DFT results

* short-circuited thin-film capacitor of (001)-oriented P4mm PbTiO3 contacted by the RuO2 planes of two SrRuO3(001) electrodes, 17 cation planes thick, ending in PbO, cubic perovskite SrRuO3 strained to fit the film, abrupt single-domain model, with Ba in place of all the outermost cations at its top interface, polarized away from the top interface: r2SCAN+rVV10 (remark: the same calculation in HSE06 missed its lab check; sensitive to spin; a band edge is near the Fermi level in r2SCAN+rVV10, so carriers may spill into the film) Φn (P pointing away from the interface) 1.63 eV, conduction-band offset from the electrode Fermi level (P toward the interface) 0.14 eV, Φp (P pointing away from the interface) 0.34 eV, EF − EV at the interface that the polarisation points towards 1.83 eV
* m-phase (P21/c) Hf0.5Zr0.5O2(001) capacitor with Ru(0001) top and bottom electrodes shorted together, 8 cation planes thick, ordered alloy, clamped to the polar phase's lattice, twofold axis a along the polar phase's long axis, hcp Ru strained to fit the film, abrupt single-domain model: PBEsol with a finer k-mesh on r2SCAN+rVV10 geometries (remark: the same calculation in HSE06 missed its lab check; the electrode is strained by up to 5.9%) (φn,top + φn,bottom)/2 1.04 eV, hole barrier height averaged over both interfaces 2.74 eV
* a shorted capacitor of tetragonal (P4mm) KNbO3 (001) between Ag(001) electrodes, 16 cation planes thick, ending in NbO2 below and KO above, fcc Ag strained to fit the film, abrupt single-domain model, polarized toward the top interface, reached by spontaneous reversal from the opposite polarity: PBEsol on r2SCAN+rVV10 geometries (remark: the same calculation in HSE06 missed its lab check; sensitive to the k-mesh; carriers spilled into the film in r2SCAN+rVV10, so barriers and fields reflect a pinned band edge, not the interface) Φn (P pointing away from the interface) -0.60 eV, conduction-band offset from the electrode Fermi level (P toward the interface) 0.50 eV, Φp (P pointing away from the interface) 2.16 eV, EF − EV at the interface that the polarisation points towards 1.06 eV
* WN/o-ZrO2/WN stack in short circuit ((001)-oriented Pca2_1 film, W-terminated (0001) electrodes), 8 cation planes thick, NiAs-type WN strained to fit the film, abrupt single-domain model, polarization counted from cubic fluorite: PBEsol in Quantum ESPRESSO on r2SCAN+rVV10 geometries (remark: the same calculation in HSE06 missed its lab check; the electrode is strained by up to 6.8%) Φn (P pointing away from the interface) 1.69 eV, conduction-band offset from the electrode Fermi level (P toward the interface) 1.67 eV, Φp (P pointing away from the interface) 2.19 eV, EF − EV at the interface that the polarisation points towards 2.21 eV
* WSi2(110)/w-GaN(0001)/WSi2(110) heterostructure under short-circuit boundary conditions, 8 cation planes thick, tetragonal WSi2 strained to fit the film, abrupt single-domain model: r2SCAN+rVV10 (remark: the same calculation in HSE06 missed its lab check; the electrode is strained by up to 6.1%; an electrode reconstructed; in GaN, electron barriers came out too high and hole barriers too low) Φn (P pointing away from the interface) 0.49 eV, conduction-band offset from the electrode Fermi level (P toward the interface) 1.41 eV, Φp (P pointing away from the interface) 1.81 eV, EF − EV at the interface that the polarisation points towards 0.89 eV
* Mo(110)/Hf0.5Zr0.5O2(100)/Mo(110) heterostructure in short circuit with Hf0.5Zr0.5O2 in the P42/nmc phase, 8 cation planes thick, ordered alloy, clamped to the polar phase's lattice, pseudocubic indices, fourfold axis in the plane along the polar phase's long axis, bcc Mo strained to fit the film, abrupt single-domain model: r2SCAN+rVV10 (remark: the same calculation in HSE06 missed its lab check) (φn,top + φn,bottom)/2 1.15 eV, hole barrier height averaged over both interfaces 3.65 eV
* tetragonal P4mm BaTiO3(001) slab between two TiN(001) contacts held at the same potential, 16 cation planes thick, ending in TiO2 below and BaO above, rock-salt TiN strained to fit the film, abrupt single-domain model, polarized toward the top interface: TASK on r2SCAN+rVV10 geometries (remark: the same calculation in HSE06 missed its lab check; the electrode is strained by up to 6.1%; carriers spilled into the film in r2SCAN+rVV10, so barriers and fields reflect a pinned band edge, not the interface) Φn (P pointing away from the interface) 0.01 eV, conduction-band offset from the electrode Fermi level (P toward the interface) -0.19 eV, Φp (P pointing away from the interface) 2.61 eV, EF − EV at the interface that the polarisation points towards 2.81 eV
* a shorted capacitor of polar (Pca21) Hf0.5Zr0.5O2 (001) between Ti-ended TiN(111) electrodes, 8 cation planes thick, ordered alloy, rock-salt TiN strained to fit the film, abrupt single-domain model, polarization counted from cubic fluorite, with 1/6 O added for each outermost cation at its top interface, polarized toward the top interface: PBEsol with a finer k-mesh on r2SCAN+rVV10 geometries (remark: the same calculation in HSE06 missed its lab check; sensitive to spin) Φn (P pointing away from the interface) 0.72 eV, conduction-band offset from the electrode Fermi level (P toward the interface) 0.74 eV, Φp (P pointing away from the interface) 3.31 eV, EF − EV at the interface that the polarisation points towards 3.29 eV
* wurtzite GaN(0001) sandwiched between short-circuited Mo-terminated MoN(0001) electrodes, 8 cation planes thick, NiAs-type MoN strained to fit the film, single domain: PBEsol on r2SCAN+rVV10 geometries (remark: the same calculation in HSE06 missed its lab check; an interface reacted; carriers spilled into the film in r2SCAN+rVV10, so barriers and fields reflect a pinned band edge, not the interface; in GaN, electron barriers came out too high and hole barriers too low) Φn (P pointing away from the interface) -0.33 eV, conduction-band offset from the electrode Fermi level (P toward the interface) 0.19 eV, Φp (P pointing away from the interface) 2.21 eV, EF − EV at the interface that the polarisation points towards 1.70 eV
* short-circuited V/PbTiO3/V heterostructure (tetragonal P4mm film, all layers (001)-oriented), 16 cation planes thick, ending in TiO2 below and PbO above, bcc V strained to fit the film, abrupt single-domain model, polarized toward the top interface: RPBE on r2SCAN+rVV10 geometries (remark: the same calculation in HSE06 missed its lab check; the electrode is strained by up to 7.9%; carriers spilled into the film in r2SCAN+rVV10, so barriers and fields reflect a pinned band edge, not the interface) Φn (P pointing away from the interface) -0.05 eV, conduction-band offset from the electrode Fermi level (P toward the interface) 0.03 eV, Φp (P pointing away from the interface) 1.86 eV, EF − EV at the interface that the polarisation points towards 1.78 eV
* wurtzite-type Zn0.67Mg0.33O(0001) capacitor with N-terminated TaN(111) electrodes at zero bias, 8 cation planes thick, ordered alloy with zigzag chains of the rarer cation, rock-salt TaN strained to fit the film, abrupt single-domain model: PBEsol with a finer k-mesh on r2SCAN+rVV10 geometries (remark: the same calculation in HSE06 missed its lab check; an electrode reconstructed; sensitive to the k-mesh; carriers spilled into the film in r2SCAN+rVV10, so barriers and fields reflect a pinned band edge, not the interface) Φn (P pointing away from the interface) -0.54 eV, conduction-band offset from the electrode Fermi level (P toward the interface) -0.10 eV, Φp (P pointing away from the interface) 2.16 eV, EF − EV at the interface that the polarisation points towards 1.73 eV
* ferroelectric o-phase (Pca21) Hf0.5Zr0.5O2 (001) layer between two grounded W (110) contacts, 8 cation planes thick, ordered alloy, bcc W strained to fit the film, single domain, polarization counted from cubic fluorite, with Si in place of all the outermost cations at its top interface, polarized away from the top interface: HSE06 band edges on the r2SCAN+rVV10 line-up (remark: this method missed its lab check; an interface reacted) Φn (P pointing away from the interface) 2.15 eV, conduction-band offset from the electrode Fermi level (P toward the interface) 2.45 eV, Φp (P pointing away from the interface) 3.69 eV, EF − EV at the interface that the polarisation points towards 3.40 eV
* short-circuited Pt/PbTiO3/Pt heterostructure (tetragonal P4mm film, all layers (001)-oriented), 17 cation planes thick, ending in TiO2, fcc Pt strained to fit the film, abrupt single-domain model, with Zr in place of all the outermost cations at its top interface, polarized away from the top interface: PBEsol on r2SCAN+rVV10 geometries (remark: the same calculation in HSE06 missed its lab check) Φn (P pointing away from the interface) 0.39 eV, conduction-band offset from the electrode Fermi level (P toward the interface) 0.35 eV, Φp (P pointing away from the interface) 1.31 eV, EF − EV at the interface that the polarisation points towards 1.35 eV
* a shorted capacitor of tetragonal (P4mm) KNbO3 (001) between Co-ended CoAl(001) electrodes, 17 cation planes thick, ending in NbO2, CsCl-type CoAl strained to fit the film, abrupt single-domain model: LDA on r2SCAN+rVV10 geometries (remark: the same calculation in HSE06 missed its lab check; sensitive to the k-mesh; carriers spilled into the film in r2SCAN+rVV10, so barriers and fields reflect a pinned band edge, not the interface) Φn (P pointing away from the interface) 0.31 eV, conduction-band offset from the electrode Fermi level (P toward the interface) -0.38 eV, Φp (P pointing away from the interface) 1.21 eV, EF − EV at the interface that the polarisation points towards 1.89 eV
* a shorted capacitor of wurtzite Al0.67Sc0.33N (0001) between Pt(111) electrodes, 12 cation planes thick, ordered alloy with zigzag chains of the rarer cation, fcc Pt strained to fit the film, abrupt single-domain model: PBEsol with a finer k-mesh on r2SCAN+rVV10 geometries (remark: the same calculation in HSE06 missed its lab check) Φn (P pointing away from the interface) 1.53 eV, conduction-band offset from the electrode Fermi level (P toward the interface) 1.84 eV, Φp (P pointing away from the interface) 1.31 eV, EF − EV at the interface that the polarisation points towards 1.00 eV
* shorted capacitor of wurtzite Al0.67Sc0.33N (0001) on Ti-ended TiN(111) and under Ru(0001), 8 cation planes thick, ordered alloy with zigzag chains of the rarer cation, rock-salt TiN and hcp Ru strained to fit the film, abrupt single-domain model, polarized toward the top interface: PBEsol with a finer k-mesh on r2SCAN+rVV10 geometries (remark: the same calculation in HSE06 missed its lab check; the bottom electrode is strained by up to 5.6%) Φn (P pointing away from the interface) 0.50 eV, conduction-band offset from the electrode Fermi level (P toward the interface) 1.36 eV, Φp (P pointing away from the interface) 2.37 eV, EF − EV at the interface that the polarisation points towards 1.52 eV
* a shorted capacitor of wurtzite Al0.67Sc0.33N (0001) between Ta-ended TaC(111) electrodes, 8 cation planes thick, ordered alloy with zigzag chains of the rarer cation, rock-salt TaC strained to fit the film, abrupt single-domain model: RPBE on r2SCAN+rVV10 geometries (remark: the same calculation in HSE06 missed its lab check; carriers spilled into the film in r2SCAN+rVV10, so barriers and fields reflect a pinned band edge, not the interface) Φn (P pointing away from the interface) 0.75 eV, conduction-band offset from the electrode Fermi level (P toward the interface) -0.38 eV, Φp (P pointing away from the interface) 1.83 eV, EF − EV at the interface that the polarisation points towards 2.96 eV
* short-circuited Al/BaTiO3/Al heterostructure (tetragonal P4mm film, all layers (001)-oriented), 16 cation planes thick, ending in TiO2 below and BaO above, fcc Al strained to fit the film, abrupt single-domain model, polarized toward the top interface, polarity named as it started: PBEsol with a finer k-mesh on r2SCAN+rVV10 geometries (remark: the same calculation in HSE06 missed its lab check; the film lost most of its polarization as it relaxed; an electrode reconstructed; carriers spilled into the film in r2SCAN+rVV10, so barriers and fields reflect a pinned band edge, not the interface; rough, as the potential in the film isn't linear) Φn (P pointing away from the interface) -0.19 eV, conduction-band offset from the electrode Fermi level (P toward the interface) -0.59 eV, Φp (P pointing away from the interface) 1.94 eV, EF − EV at the interface that the polarisation points towards 2.34 eV
* a shorted capacitor of tetragonal (P4mm) BaTiO3 (001) between RuO2-ended SrRuO3(001) electrodes, 17 cation planes thick, ending in BaO, cubic perovskite SrRuO3 strained to fit the film, abrupt single-domain model, with Sr in place of all the outermost cations at its top interface, polarized away from the top interface: r2SCAN+rVV10 (remark: the same calculation in HSE06 missed its lab check; sensitive to spin) Φn (P pointing away from the interface) 1.13 eV, conduction-band offset from the electrode Fermi level (P toward the interface) 0.34 eV, Φp (P pointing away from the interface) 1.07 eV, EF − EV at the interface that the polarisation points towards 1.86 eV
* short-circuited Cr/BaTiO3/Cr heterostructure (tetragonal P4mm film, all layers (001)-oriented), 16 cation planes thick, ending in TiO2 below and BaO above, bcc Cr strained to fit the film, single domain, polarized away from the top interface, reached by spontaneous reversal from the opposite polarity: LDA on r2SCAN+rVV10 geometries (remark: the same calculation in HSE06 missed its lab check; carriers spilled into the film in r2SCAN+rVV10, so barriers and fields reflect a pinned band edge, not the interface) Φn (P pointing away from the interface) -0.52 eV, conduction-band offset from the electrode Fermi level (P toward the interface) 0.00 eV, Φp (P pointing away from the interface) 2.31 eV, EF − EV at the interface that the polarisation points towards 1.78 eV
* wurtzite-type Al0.67Sc0.33N(0001) capacitor with Co-terminated CoAl(001) electrodes at zero bias, 8 cation planes thick, ordered alloy with zigzag chains of the rarer cation, CsCl-type CoAl strained to fit the film, abrupt single-domain model: spin-polarized r2SCAN+rVV10 on geometries relaxed without spin (remark: the same calculation in HSE06 missed its lab check; sensitive to spin) Φn (P pointing away from the interface) 1.43 eV, conduction-band offset from the electrode Fermi level (P toward the interface) 0.52 eV, Φp (P pointing away from the interface) 1.56 eV, EF − EV at the interface that the polarisation points towards 2.48 eV
* TiN/o-HfO2/TiN stack in short circuit ((001)-oriented Pca2_1 film, Ti-terminated (111) electrodes), 8 cation planes thick, rock-salt TiN strained to fit the film, abrupt single-domain model, polarization counted from cubic fluorite: PBEsol with a finer k-mesh on r2SCAN+rVV10 geometries (remark: the same calculation in HSE06 missed its lab check) Φn (P pointing away from the interface) 1.02 eV, conduction-band offset from the electrode Fermi level (P toward the interface) 1.03 eV, Φp (P pointing away from the interface) 3.38 eV, EF − EV at the interface that the polarisation points towards 3.37 eV
* (001)-oriented ferroelectric BaTiO3 film (P4mm) sandwiched between short-circuited cobalt-terminated CoAl(001) electrodes, 16 cation planes thick, ending in TiO2 below and BaO above, CsCl-type CoAl strained to fit the film, abrupt single-domain model, polarized toward the top interface: r2SCAN+rVV10 (remark: the same calculation in HSE06 missed its lab check; carriers spilled into the film in r2SCAN+rVV10, so barriers and fields reflect a pinned band edge, not the interface) Φn (P pointing away from the interface) 0.48 eV, conduction-band offset from the electrode Fermi level (P toward the interface) -0.21 eV, Φp (P pointing away from the interface) 1.73 eV, EF − EV at the interface that the polarisation points towards 2.42 eV